Computed values

Task: estimate the HSE06 (relaxed in HSE06) result for F_O in a-InGaZnO₄ (O site, d(Ga–O) = 1.89, 1.89 Å and d(In–O) = 2.20 Å in the defect-free cell) (remark: a learned potential made the glass; not checked against measurements; one site in one model; includes a lasting rearrangement of the glass).
Answer: Fermi level, counted upwards from the conduction band minimum, at which the ion takes two electrons and parts into a neutral O vacancy and a distant ion (charge +1) 0.73 eV

Task: estimate the HSE06 (relaxed in HSE06) result for Cl_O in a-Ga₂O₃ (O site, d(Ga–O) = 1.86, 1.86, 1.91 Å in the defect-free cell) (remark: a learned potential made the glass; not checked against measurements; one site in one model).
Answer: Fermi level, counted upwards from the conduction band minimum, at which the ion takes two electrons and parts into a neutral O vacancy and a distant ion (charge +1) -0.54 eV